Computed values

With ωB97M-V//r²SCAN+rVV10, we obtain for the ligand transfer O* + SOCl2 → O-SOCl* + Cl*, which hands Cl to a top Y atom (originally bonded to 5 O) on clean Y₂O₃(111) surface of the bixbyite phase (1.94 nm^2 surface supercell) (remark: not checked against measurements; a lower path may exist) an energy barrier from the adsorbed state of 0.63 eV, a transition-state energy relative to the separated reactants of -0.60 eV and a reverse barrier of 1.54 eV. Calculations on the reaction H* + H* → H2(g) (recombinative desorption) at neighbouring atoms of two dimers in one row (Si-H and Si-H) on H:Si(001)-2×1 with one C atom paired with the first atom in its dimer (periodic surface cell, 2.36 nm²) with rev-vdW-DF2//r²SCAN+rVV10 (remark: r2SCAN+rVV10 missed its lab check on barriers) yield a ΔE‡ of 2.14 eV, a reverse reaction barrier relative to the adsorbed product state of -0.10 eV and a ΔE‡_overall, largest rise from any state to a subsequent one, desorption step included of 2.31 eV. Calculations on the reaction Hf(OtBu)4 → Hf(OtBu)3* + OtBu* (Hf(OtBu)4 = tetrakis(tert-butoxo)hafnium) on clean W(110) (simulation cell cross-section 1.48 nm²) with RPBE//r²SCAN+rVV10 (remark: r2SCAN+rVV10 missed its lab check on barriers; crowded by its periodic images) yield a reaction barrier from the adsorbed state of 0.26 eV and a transition-state energy relative to the separated reactants of 1.98 eV. Calculations on the reaction O-H* + Mo(NtBu)2(NMe2)2 → O-Mo(NtBu)2(NMe2)* + HNMe2 (Mo(NtBu)2(NMe2)2 = bis(tert-butylimido)bis(dimethylamido)molybdenum) on methylated amorphous SiO2 (a model of SiOCH), with 2.8 Si-CH3 and 1.4 OH per nm² (1.45 nm² cell) with optB88-vdW//r²SCAN+rVV10 (remark: r2SCAN+rVV10 missed its lab check on barriers; one patch of a glass that a learned potential made; the slab may have a lower form) yield a reaction barrier from the adsorbed state of 0.22 eV and a transition-state energy relative to the separated reactants of -1.11 eV.